DFT results

Calculations on an In atom (with a share of the trapped electrons; neighbours O at 2.15, 2.20, 2.20 and 2.24 Å; nearest metal Zn at 2.83 Å; 1.75 Å from the defect) at an O vacancy (charge 0; the missing O was bonded to 1 In and 2 Zn; nearest metals Zn at 1.4 Å, In at 1.7 Å, Zn at 1.8 Å, In at 3.2 Å and Zn at 3.5 Å) in amorphous InGaZnO4 (cooled at 270 K/ps) with LAK ΔSCF on r2SCAN geometries (remark: not checked against measurements; a learned potential made the glass; the structure isn't a minimum in HSE06) yield an In 3d core-level binding energy shift relative to the In average in the defect-free film of 0.11 eV.